{"compound": "tetragonal AuInSb", "space_group": "I4mm", "method": "r²SCAN+SOC", "density of states within about 0.2 eV of the Fermi level [states/eV per atom]": 0.447, "mean Fermi velocity [10⁵ m/s]": 8.179}
{"compound": "triclinic Zn2Si2AsP2Sb", "space_group": "P1", "method": "r2SCAN meta-GGA", "theoretical band gap [eV]": 1.10}
{"compound": "Pb4Zn4S7Se", "space_group": "P3m1", "method": "DFT (PBEsol)", "formation energy [eV per atom]": -0.50}
{"compound": "tetragonal CdZnTe2", "space_group": "P-4m2", "system": "+2% uniaxial strain along [110]", "method": "HSE06 hybrid DFT", "volume [Å³ per atom]": 32.2}